Calculated properties

Crystal; Case; Method; Remark; Stable charge state across the a-InGaZnO4 band gap [e]
O vacancy near the amorphous Al2O3/amorphous InGaZnO4 interface; 0.6 Å from interface 1 in a-Al2O3, coordinated by 3 Al; HSE06 hybrid DFT; "one site in one model; shallow levels aren't counted; a lower structure may be missing"; 2